Simulation summary

Calculations on Pd2Al (001) [Pnma] (Pd-terminated, with Al beneath) with r2SCAN yield a surface energy of 1.74 J m-2.